{"compound": "free-standing (211) slab of antipolar orthorhombic (Pbca) HfO₂ with 5 cation layers", "system": "Miller indices referred to a 10.0 × 5.2 × 5.0 Å cell, NH substituted for O, 4 per 89 Å² surface cell on each side", "method": "one-shot HSE06 on r²SCAN+rVV10 orbitals and geometries", "remark": "not checked against measurements; sensitive to the arrangement of H", "ionisation energy change ΔIE from the bare film (bulk band-edge reference, two-face average) [eV]": -0.96}
{"compound": "a free-standing (101) film of 8 cation layers cut from polar orthorhombic (Pca21) ZrO2", "system": "polar axis c, 1×2 cell, with 3 × (OH⁻ added on the positive face and H⁺ added on the negative face) per 74 Å² cell", "method": "r²SCAN+rVV10", "remark": "not checked against measurements; the bare film is only metastable; sensitive to the arrangement of H", "ionisation energy change ΔIE from the bare film (bulk band-edge reference, two-face average) [eV]": -0.78}